First-principles data

Q: What does r2SCAN give for anti-K2NiF4-type Ca4As2O?
A: The ion-clamped dielectric constant is 6.93, the ionic dielectric constant ε_ion is 16.3, the refractive index n is 2.63, the birefringence δ is 0.093, the R (below Eg) is 0.202 and the electronic dipole polarizability is 25.1 Å³ per formula unit.

Task: estimate the r2SCAN result for Sr2GeAsN (P21/m).
Answer: rms vibrational amplitude of strontium along a single axis at T = 0 K 0.044 angstrom, rms vibrational amplitude of germanium along a single axis at T = 0 K 0.042 angstrom, rms vibrational amplitude of arsenic along a single axis at T = 0 K 0.046 angstrom and rms vibrational amplitude of nitrogen along a single axis at T = 0 K 0.064 angstrom